Within LDA, a Ti<sub>Hf</sub><sup>×</sup> center (site 1 of 3) in triclinic Hf<sub>5</sub>Ti<sub>2</sub>C<sub>7</sub> (P-1) (42-atom cell) is found to have a mean density of states in a window of roughly ±0.4 eV centred on E<sub>F</sub> of 0.161 states/eV per atom.
Within HSE06, a neutral B-on-C antisite in NpB2C (R-3m) (24-atom cell) is found to have a mean density of states in a window of roughly ±0.4 eV centred on E<sub>F</sub> of 0.214 states/eV per atom, a spin polarisation of the electronic states near the Fermi level of 26.10 %, a M<sub>tot</sub> per cell of 19.52 μ_B and a maximum spin magnetic moment on a single atom of 3.079 μ_B.
Ag substituting for Au in Pd2NiAu (P4/mmm) (12.5% Ag) was studied in r2SCAN, where its mean density of states in a window of roughly ±0.4 eV centred on E<sub>F</sub> equals 0.733 states/eV per atom, its spin polarisation of the electronic states near the Fermi level equals -59.89 %, its M<sub>tot</sub> per cell equals 12.09 μ_B and its maximum spin magnetic moment on a single atom equals 1.120 μ_B.
Within HSE06, tetragonal ordered LaPt<sub>2</sub>Ga<sub>1.5</sub>Al<sub>0.5</sub> (P-4m2) is found to have a mean density of states in a window of roughly ±0.4 eV centred on E<sub>F</sub> of 0.570 states/eV per atom.
A v<sub>Ta</sub><sup>×</sup> center in monoclinic TiTa<sub>2</sub>VSi<sub>8</sub> (C2) (36-atom cell) was studied in LDA, where its mean density of states in a window of roughly ±0.4 eV centred on E<sub>F</sub> equals 0.428 states/eV per atom.
rhombohedral SrNiCuZn (R3m) was studied in MVS, where its mean density of states in a window of roughly ±0.4 eV centred on E<sub>F</sub> equals 0.490 states/eV per atom.
A neutral Fe-on-Ti antisite in Ti3FeAl3Si2 (P31m) (27-atom cell) was studied in AM05, where its mean density of states in a window of roughly ±0.4 eV centred on E<sub>F</sub> equals 0.695 states/eV per atom, its spin polarisation of the electronic states near the Fermi level equals -12.91 % and its maximum spin magnetic moment on a single atom equals 2.033 μ_B.
Within HSE06, rhombohedral Ta<sub>5</sub>W<sub>2</sub> (R-3m) is found to have a mean density of states in a window of roughly ±0.4 eV centred on E<sub>F</sub> of 0.735 states/eV per atom.
La2Ir2Ni (C2/m) was studied in r2SCAN-L, where its mean density of states in a window of roughly ±0.4 eV centred on E<sub>F</sub> equals 0.640 states/eV per atom.
Within HISS, a Hf<sub>Zr</sub> center (site 5 of 7) in monoclinic Zr<sub>7</sub>TaC<sub>4</sub>N<sub>4</sub> (Pm) (14.3% Hf) is found to have a mean density of states in a window of roughly ±0.4 eV centred on E<sub>F</sub> of 0.219 states/eV per atom.
A Fe<sub>La</sub><sup>×</sup> center in rhombohedral La<sub>2</sub>FeZnO<sub>6</sub> (R-3) (40-atom cell) was studied in AM05, where its mean density of states in a window of roughly ±0.4 eV centred on E<sub>F</sub> equals 0.429 states/eV per atom, its spin polarisation of the electronic states near the Fermi level equals -77.91 %, its M<sub>tot</sub> per cell equals 12.96 μ_B and its maximum spin magnetic moment on a single atom equals 3.809 μ_B.
Within HSE06, W substituting for Pu in PuOsB2 (Pnma) (1 in 8) is found to have a mean density of states in a window of roughly ±0.4 eV centred on E<sub>F</sub> of 0.258 states/eV per atom, a spin polarisation of the electronic states near the Fermi level of 8.08 %, a M<sub>tot</sub> per cell of 30.13 μ_B and a maximum spin magnetic moment on a single atom of 4.341 μ_B.
Within LDA, a C<sub>N</sub> center in hexagonal trinickel nitride (1 in 6) is found to have a mean density of states in a window of roughly ±0.4 eV centred on E<sub>F</sub> of 0.739 states/eV per atom.
Within LDA, Bi substituting for Ge in a sheet of AlGeTe3 (1 in 4) is found to have a mean density of states in a window of roughly ±0.4 eV centred on E<sub>F</sub> of 0.426 states/eV per atom.
V substituting for Cr in Mo2CrMn3 (R-3m) (1 in 4) was studied in HSE06, where its mean density of states in a window of roughly ±0.4 eV centred on E<sub>F</sub> equals 0.786 states/eV per atom.
I substituting for Te in MgPtTe (F-43m) (1 in 8) was studied in HSE06, where its mean density of states in a window of roughly ±0.4 eV centred on E<sub>F</sub> equals 0.145 states/eV per atom.